Computed values

With HSE06 + SOC, we obtain for Ag2GeO3 (P2_12_12_1) an intrinsic a-axis thermopower at 900 K of -556 μV/K, an intrinsic S_bb(900 K) of -588 μV/K and a c-axis Seebeck coefficient α_c (undoped, T = 900 K) of -690 μV/K. With r2SCAN+rVV10 and r2SCAN, we obtain for GaAlTeS (P3m1) a frequency of the most intense IR-active phonon of 321 cm⁻¹, an I_IR of the strongest band of 815 km/mol, a total IR intensity of 1072 km/mol and a frequency of the highest polar LO mode of 413 cm⁻¹. Calculations on conduction-band electrons in LiIn(IO3)4 (P-1) with r2SCAN + SOC yield a Seebeck coefficient at 600 K and a carrier concentration of 1e+18 cm⁻³ of -660 μV/K, a Seebeck coefficient at 600 K and a carrier concentration of 1e+19 cm⁻³ of -462 μV/K, a Seebeck coefficient at 600 K and a carrier concentration of 1e+20 cm⁻³ of -267 μV/K and a Seebeck coefficient at 600 K and a carrier concentration of 1e+21 cm⁻³ of -95 μV/K. With r2SCAN+rVV10, we obtain for GaS (R-3m) (600 K) a lattice component of thermal conductivity (κ_l) of 10 W m-1 K-1, an isotopically pure lattice thermal conductivity of 10 W m-1 K-1, a lattice thermal conductivity κ_L for 100 nm grains of 6.5 W m-1 K-1, a lattice thermal diffusivity (D_lat) of 5.5 mm²/s, an isochoric heat capacity per unit volume of 1.86 MJ/(m³ K) and an anharmonic phonon linewidth as a percentage of phonon frequency (weighted by heat capacity) of 1.3. Calculations on Y6WO12 (R-3) with HSE06 yield a high-frequency dielectric constant of 3.96, a refractive index n of 1.99, a Δn of 0.047, a normal-incidence reflectance below the band gap of 0.110 and an electronic polarizability volume of 30.4 Å³ per formula unit. Calculations on electrons in Ba2NbN3 (C2/c) with r2SCAN + SOC yield a Seebeck coefficient at 600 K and a carrier concentration of 1e+18 cm⁻³ of -606 μV/K, a Seebeck coefficient at 600 K and a carrier concentration of 1e+19 cm⁻³ of -408 μV/K, a Seebeck coefficient at 600 K and a carrier concentration of 1e+20 cm⁻³ of -216 μV/K and a Seebeck coefficient at 600 K and a carrier concentration of 1e+21 cm⁻³ of -85 μV/K. Calculations on Sc3RhC4 (C2/m) with r2SCAN + SOC (remark: The undoped crystal's own electrons and holes change the coefficient by 10 μV/K or more up to 10²¹ per cm³ at 300 K, up to 10²¹ at 600 K and up to 10²¹ at 900 K, and the second set's often at heavier doping and lower temperature too. Those values hang on the overlap, and on giving electrons and holes the same relaxation time. r2SCAN can close a real gap) yield an undoped Seebeck coefficient at 300 K of 17 μV/K, an undoped Seebeck coefficient at 600 K of 19 μV/K and an undoped Seebeck coefficient at 900 K of 20 μV/K. With r2SCAN, we obtain for Pd2O2F3 (C2/c) a root-mean-square displacement of Pd along one axis at 0 K of 0.031 angstrom, a root-mean-square displacement of O along one axis at 0 K of 0.053 angstrom and a root-mean-square displacement of F along one axis at 0 K of 0.060 angstrom.